Within ωB97X-D3(BJ), gaseous AuMe2 (name: dimethylgold) is found to have a distance from the gold centre to a ligand carbon atom of 2.078 Å and a ∠C–Au–C of 142 degrees.
gaseous Au(CO)⁻ (singlet, anion of: carbonylgold) was studied in ωB97X-D3(BJ), where its r(Au-C) equals 2.827 Å.
Within ωB97X-D3(BJ), gaseous AuMe (name: methylgold) is found to have a r(Au-C) of 2.017 Å.
gaseous AuMe(PMe3) (name: methyl(trimethylphosphine)gold) was studied in ωB97X-D3(BJ), where its distance from the gold centre to a ligand carbon atom equals 2.071 Å, its r(Au-P) equals 2.285 Å and its carbon–gold–phosphorus angle equals 180 degrees.